Calculated properties

Formula  Space group  Theory  Average Bader charge of La [e]  Average Bader charge of Au [e]  Average Bader charge of Al [e]
La₄AuAl₃  P4/mmm  r²SCAN  1.17  -1.37  -1.11